Computed values

With PBE0@PBE, we obtain for trigonal Al2In3BN6 [No. 157] a computed smallest direct gap of 2.484 eV.
With DFT (PBE), we obtain for tetragonal V2CO [No. 123] (remark: not the ground state) a magnetic moment per atom of 0.15 μB/atom.